Computed values

crystal & space group & system & theory & remark & result \\
\hline
gaseous ZnCl(NMe2) & - & name: chloro(dimethylamido)zinc & binary-encounter-Bethe (BEB) theory on Hartree-Fock orbitals with an ωB97M-V threshold & not checked against measurements & peak total electron-impact ionization cross section 13.5 Å²; electron energy at the peak of the ionization cross section 78 eV \\
the reaction Ru(dmpd)2* → Ru(CH3C(CH)CHC(CH2)CH3)(dmpd)* + H* on Ru(0001) precovered with 5.0 H per nm² & - & 1.59 nm² cell, dmpd: 2,4-dimethylpentadienyl & harmonic transition-state theory on optB88-vdW//rev-vdW-DF2 & the same calculation in rev-vdW-DF2 missed its lab check on clean surfaces' barriers; the search may have missed a lower arrangement of the layer; the barrier may be too low, as DFT didn't follow the whole path; no saddle, as the path falls straight to the products; may be too fast, as any rise to the separated fragments isn't counted & log10 of the forward rate constant in s⁻¹ (200 °C) 13.0; log10 of the forward rate constant in s⁻¹ (300 °C) 13.0; log10 of the forward rate constant in s⁻¹ (400 °C) 12.9 \\
reaction AlH3(N(CH3)3)(g) + MoO2I2(g) → Mo(s) + 1/2 AlI3(g) + 1/2 AlI(g) + HCN(g) + 2 CO(g) + 11/2 H2(g) & - & - & r2SCAN+rVV10//rev-vdW-DF2 & this method missed its lab check, putting depositions too far uphill & electronic reaction energy 6.22 eV; reaction free energy with each gas at 1 bar (200 °C) 0.37 eV; reaction free energy with each gas at 1 bar (300 °C) -0.64 eV; reaction free energy with each gas at 1 bar (400 °C) -1.65 eV \\
amorphous mixed oxide of indium, gallium and zinc in the atomic proportions 1:2:1 & - & 18 In atoms, defect-free, quenched sample 1 & r²SCAN & not checked against measurements; a learned potential made the glass & standard deviation over atoms of the initial-state In 1s shift 0.39 eV; lowest initial-state In 1s binding-energy shift (relative to their mean) -0.62 eV; highest initial-state In 1s binding-energy shift (relative to their mean) 0.89 eV \\
the Σ3 (111)[1-10] symmetric tilt grain boundary in fcc Al & - & - & PBEsol & the same calculation in r2SCAN missed its lab check; sensitive to the k-points & grain boundary energy 0.056 J/m² \\
(0001) face of AlN with three quarters of its outermost aluminum atoms bound to NH2 and the remainder to NH3 & - & intact adsorbed AlMe3, coverage 1.00 per nm² & r2SCAN on r2SCAN+rVV10 geometries & the slab has an unscreened polarization field & shift of the vacuum level by the adsorbate (relative to the adsorbate-free surface) 1.15 eV \\
YAl3N4 & Cm & Hf on Al's site, an ordered alloy, on the 2a site with 4 N neighbours at a mean 1.95 Å & HSE06 & spin-orbit coupling matters here, and is left out; less sure for a partly filled d or f shell; the host's gap may be too narrow; this method missed its lab check & transition level above valence band (+1/0) 3.66 eV; transition level below conduction band (+1/0) 0.08 eV \\
gaseous [MoI5]2 & - & - & ωB97M-V//PBE0-D3(BJ) & spin-contaminated; a ground state's spin is unsure & energy of the broken-symmetry singlet relative to the triplet 0.0 kJ/mol \\
the aqueous cleavage of the Si-C bond of Si(OH)3-C(SiH3)3 (a cluster model of SiC or SiCO) by F⁻ & - & 3 further explicit waters, etchant at 1 mol/L, associative path & ωB97M-V/SMD//B3LYP-D4 & this method missed its lab check & gas-phase electronic part of the Gibbs energy barrier at 25 °C -92.1 kJ/mol; continuum solvation part of the Gibbs energy barrier at 25 °C 105.3 kJ/mol; zero-point part of the Gibbs energy barrier at 25 °C 8.5 kJ/mol; thermal enthalpy part of the Gibbs energy barrier at 25 °C -1.9 kJ/mol; entropic (-TΔS) part of the Gibbs energy barrier at 25 °C 57.2 kJ/mol \\
bare TiN(100) & - & C atom (in C5H2F5O2; bonded to 3 F and C) of reacted hexafluoroacetylacetone (enol) (split into C5H2F5O2 (on Ti) and F (on Ti)), coverage 0.86 per nm² & r2SCAN ΔSCF on r2SCAN+rVV10 geometries & its lab check passed, but had no case like this; other products may be lower & core-level C 1s binding energy (from the Fermi level, calibrated to one measured line) 292.25 eV \\
monoclinic hafnium dioxide & P2_1/c, #14 & lanthanum replacing hafnium, charge 0, spin 1/2, about C1 symmetry, nucleus: O with 3 Hf at 2.05 to 2.14 Å, 4.93 Å from the atom with the most spin & HSE06 & - & isotropic ¹⁷O hyperfine coupling a -2.20 MHz; axial ¹⁷O hyperfine coupling b (A∥ = a + 2b) -2.60 MHz; quadrupole coupling eQVzz/h of ¹⁷O 0.80 MHz; field-gradient asymmetry η 0.83; net spin on the atom (in its Voronoi cell) 0.014 electrons; net p spin on the atom (in its PAW sphere) 0.012 electrons \\
tetragonal (P42/nmc) Hf0.5Zr0.5O2 with Y on 6.25% of the cation sites, Sc on 6.25% of the cation sites and compensating vacancies on 3.12% of the O sites & - & stress-free, one quasi-random Hf14Zr14Y2Sc2O62 cell & r2SCAN+rVV10 & - & effective coordination number of Y 7.8; mean bond length of Y 2.313 Å; effective coordination number of Hf 6.7; mean bond length of Hf 2.135 Å; effective coordination number of Zr 6.8; mean bond length of Zr 2.161 Å \\
short-circuited Pt(001)/BaTiO3(001)/Pt(001) capacitor with a tetragonal P4mm film & - & 21 cation planes thick, ending in TiO2, fcc Pt strained to fit the film, abrupt single-domain model, planes counted from the interface that the polarization points away from & r2SCAN+rVV10 & not checked against measurements & density of states at the Fermi level in cation plane 13 0.016 per eV per cation; density of states at the Fermi level in cation plane 14 0.00044 per eV per cation; density of states at the Fermi level in cation plane 15 0.053 per eV per cation; density of states at the Fermi level in cation plane 16 0.0013 per eV per cation; density of states at the Fermi level in cation plane 17 0.15 per eV per cation; density of states at the Fermi level in cation plane 18 0.0027 per eV per cation \\
decomposition RhH(PF3)2* → Rh(PF3)2* + H* over MnP-structured RhSi (011), Si termination, axes b < a < c & - & - & rev-vdW-DF2 & this method puts whole depositions too far uphill & reaction energy (each species adsorbed separately) -0.14 eV \\
neutral Xe atom interacting with a neutral Lu atom in vacuum & - & lowest electronic state found, spin-unrestricted & scalar-relativistic r2SCAN & - & expectation value of S² (0.9 Å apart) 0.75; expectation value of S² (1 Å apart) 0.75; expectation value of S² (1.1 Å apart) 0.77; expectation value of S² (1.2 Å apart) 0.77; expectation value of S² (1.3 Å apart) 0.79; expectation value of S² (1.4 Å apart) 3.76 \\
one gallium atom on an unsupported 1T-phase HfSe2 monolayer with one selenium vacancy on the upper side & - & - & rev-vdW-DF2 on r2SCAN+rVV10 geometries & the same calculation in r2SCAN+rVV10 missed its lab check & binding energy (at its deepest site, against the free atom, positive if bound) 2.14 eV; energy relative to the free atom (at the transition state for passing through) 0.00 eV; energy relative to an adatom on the pristine sheet (at its deepest site) 0.11 eV; energy relative to an adatom on the pristine sheet (at the transition state for passing through) 2.24 eV \\